DFT results

* Ta4Nb [I4/m]: PBEsol bulk modulus K 203 GPa
* Si7C4Ge3 [P1], point defect V_Si[0] (site 5 of 7), 28-atom cell: r2SCAN D(E) averaged from about 0.4 eV below to about 0.4 eV above E_F 0.140 states/eV per atom